crystal & case & theory & remark & result \\
\hline
amorphous In-Zn oxide (In:Zn = 1:3) & Zn atom (bonded to 4 O; 3.64 Å from the defect) at an O vacancy (charge +2; the missing O was bonded to 2 In and 2 Zn; nearest metals Zn at 2.3 Å, Zn at 2.4 Å, In at 2.5 Å, In at 2.6 Å and Zn at 2.9 Å) & HSE06 on r²SCAN geometries & such values missed their lab check; a learned potential made the glass & quadrupole coupling C_Q of ⁶⁷Zn 12.1 MHz \\
amorphous Ga-Zn oxide (Ga:Zn = 2:1) & Zn atom (bonded to 4 O; 3.52 Å from the defect) at an O vacancy (charge +2; the missing O was bonded to 2 Ga and 2 Zn; nearest metals Ga at 2.1 Å, Zn at 2.2 Å, Ga at 2.4 Å, Ga at 3.5 Å and Zn at 3.5 Å) & r²SCAN & such values missed their lab check; a learned potential made the glass; includes a lasting rearrangement of the glass & quadrupole coupling C_Q of ⁶⁷Zn 25.1 MHz; field-gradient asymmetry η 0.70 \\
amorphous InGaZnO4 (a-InGaZnO4) & Zn atom (bonded to 4 O; 3.65 Å from the defect) at an O vacancy with one H 2.1 Å away (charge -1; as H on metal; the missing O was bonded to 1 Ga and 2 Zn; the metals nearest to the vacant site are Zn at 1.4 Å, Ga at 1.6 Å, Zn at 2.8 Å, Zn at 3.4 Å and Zn at 3.6 Å) & HSE06 on r²SCAN geometries & such values missed their lab check; a learned potential made the glass; metals trap two of the electrons, and in HSE06 such forms are almost never as stable as charge +1 & quadrupole coupling C_Q of ⁶⁷Zn -35.9 MHz \\
amorphous Ga-Zn oxide (Ga:Zn = 1:5) & Zn atom (bonded to 4 O; 3.71 Å from the defect) at an O vacancy (charge 0; the missing O was bonded to 2 Ga and 1 Zn; nearest metals Ga at 1.3 Å, Ga at 1.5 Å, Zn at 2.6 Å, Zn at 3.1 Å and Zn at 3.1 Å) & HSE06 on r²SCAN geometries & such values missed their lab check; a learned potential made the glass & quadrupole coupling C_Q of ⁶⁷Zn 23.3 MHz \\
a-GaZnO (Ga:Zn = 1:1) & Zn atom (bonded to 4 O; 3.89 Å from the defect) at an O vacancy (charge +2; the missing O was bonded to 2 Ga and 2 Zn; nearest metals Ga at 2.2 Å, Zn at 2.4 Å, Zn at 2.5 Å, Ga at 2.6 Å and Ga at 3.2 Å) & r²SCAN & such values missed their lab check; a learned potential made the glass; the sign means little, as η is near 1 & quadrupole coupling C_Q of ⁶⁷Zn -21.7 MHz; field-gradient asymmetry η 0.95 \\
a-GaZnO (Ga:Zn = 1:2) & Zn atom (bonded to 4 O; 2.46 Å from the defect) at an O vacancy (charge 0; the missing O was bonded to 1 Ga and 3 Zn; nearest metals Zn at 1.4 Å, Ga at 1.7 Å, Zn at 2.5 Å, Zn at 2.7 Å and Zn at 2.8 Å) & LAK on r²SCAN geometries & such values missed their lab check; a learned potential made the glass & quadrupole coupling C_Q of ⁶⁷Zn 39.4 MHz \\
non-crystalline In–Ga–Zn oxide with [In]:[Ga]:[Zn] = 2:1:2 & Zn atom (bonded to 4 O at 1.93 to 2.03 Å) (the lower in coupling of 2 such), defect-free, quenched sample 6 & r²SCAN & such values missed their lab check; a learned potential made the glass & quadrupole coupling C_Q of ⁶⁷Zn -15.8 MHz; field-gradient asymmetry η 0.38 \\
amorphous In-Ga-Zn oxide (In:Ga:Zn = 5:1:6) & Zn atom (bonded to 4 O; 3.10 Å from the defect) at an O vacancy holding one H (charge -1; as H on metal; the missing O was bonded to 1 In and 2 Zn; nearest metals Zn at 1.9 Å, Zn at 2.0 Å, In at 2.4 Å, In at 2.7 Å and Zn at 2.8 Å) & HSE06 on r²SCAN geometries & such values missed their lab check; a learned potential made the glass; metals trap two of the electrons, and in HSE06 such forms are almost never as stable as charge +1 & quadrupole coupling C_Q of ⁶⁷Zn 32.0 MHz \\
a-InZnO (In:Zn = 1:5) & Zn atom (bonded to 4 O; 3.10 Å from the defect) at interstitial H (charge -1; as a hydroxyl; nearest metals Zn at 2.4 Å, Zn at 2.4 Å, In at 2.6 Å, Zn at 2.7 Å and In at 2.9 Å) & r²SCAN & such values missed their lab check; a learned potential made the glass; it may ionize in a larger cell; metals trap two of the electrons, and in HSE06 such forms are almost never as stable as charge +1 & quadrupole coupling C_Q of ⁶⁷Zn 21.1 MHz; field-gradient asymmetry η 0.55 \\
a-InZnO (In:Zn = 1:2) & Zn atom (bonded to 4 O; 1.72 Å from the defect) at an O vacancy (charge +2; the missing O was bonded to 2 In and 2 Zn; nearest metals Zn at 1.7 Å, In at 2.2 Å, In at 2.3 Å, Zn at 2.9 Å and Zn at 3.2 Å) & HSE06 on r²SCAN geometries & such values missed their lab check; a learned potential made the glass & quadrupole coupling C_Q of ⁶⁷Zn -14.1 MHz \\
amorphous In-Ga-Zn oxide (In:Ga:Zn = 4:2:3) & Zn atom (bonded to 4 O; 3.10 Å from the defect) at an O vacancy with one H 3.7 Å away (charge -1; as H on metal; the missing O was bonded to 1 In, 1 Ga and 2 Zn; the metals nearest to the vacant site are Zn at 1.6 Å, In at 2.0 Å, In at 2.2 Å, Zn at 2.3 Å and Ga at 3.0 Å) & HSE06 on r²SCAN geometries & such values missed their lab check; a learned potential made the glass; it may ionize in a larger cell; metals trap two of the electrons, and in HSE06 such forms are almost never as stable as charge +1 & quadrupole coupling C_Q of ⁶⁷Zn 15.9 MHz \\
amorphous In-Zn oxide (In:Zn = 2:1) & Zn atom (bonded to 4 O; 2.86 Å from the defect) at an O vacancy (charge +2; the missing O was bonded to 3 In; nearest metals In at 2.3 Å, In at 2.7 Å, In at 2.8 Å, Zn at 2.9 Å and Zn at 3.0 Å) & r²SCAN & such values missed their lab check; a learned potential made the glass; includes a lasting rearrangement of the glass & quadrupole coupling C_Q of ⁶⁷Zn -20.1 MHz; field-gradient asymmetry η 0.70 \\